DFT results

crystal	case	method	Bader charge of the Co atom [e]	sum of the Bader charges of the ligands [e]	outward displacement of the Co atom [Å]	bond length from the Co atom to its nearest bonded surface atom [Å]	number of bonds still linking the Co atom to the surface
bare CoO(100)	top Co atom (originally bonded to 5 O) carrying 2 acac (the surface has 2 H on its O atoms), 1.42 nm² cell	r²SCAN+rVV10	1.34	-1.53	1.17	1.95	2
(10-14) facet of CoCl2	top Co atom (originally bonded to 5 Cl) carrying 2 NH3, cell area 1.49 nm²	r²SCAN+rVV10	1.25	0.22	0.29	2.38	4